Computed values

Crystal, Symmetry, Case, Theory, Remark, Result
tetragonal K2TeBrCl5, I4mm, +2.4% axial strain in the [100] direction, DFT-r2SCAN, -, lattice constant c 10.29 Å; density 2.794 g/cm³; mean distance to the nearest neighbour 2.800 Å; shortest distance from Br to its first shell of neighbours 2.690 Å; longest distance from Br to its first shell of neighbours 2.690 Å; mean transverse strain -0.651 %
orthorhombic AgNaSe, Cmme, -, DFT-HSE06, -, theoretical band gap 2.85 eV
tetragonal ordered Ta0.5Nb0.5Au4, P4/m, -, MACE-MPA-0 (machine-learned potential), -, elastic constant C44 44.06 GPa; Poisson's ratio (Hill average) 0.399; longitudinal speed of sound in a polycrystal 3.499 km/s; transverse speed of sound in a polycrystal 1.433 km/s; elastic Debye temperature 185.5 K
rhombohedral TmNaSe2, R-3m, -, DFT-PBEsol, -, magnetic moment 0.46 μB/atom
orthorhombic Sc2MgO4, Cmce, -, vdW-DF2, -, volume 12.5 Å³/atom
orthorhombic ordered CrTa0.5Nb0.5C2, Imma, "ordered, space group Imma, 46% unlike pairs", PET-OMat-S (machine-learned potential), -, formation energy -0.16 eV/atom
tetragonal Bi2Mn3Sr2O2, I4/mmm, NM calculation, SOGGA11, doubtful: it includes the strain energy of another functional's geometry, energy relative to the ferromagnetic start 616.1 meV per Mn atom
tetragonal Co5TiAs, P4/mmm, -, DFT-r2SCAN, doubtful, volume 12.1 Å³/atom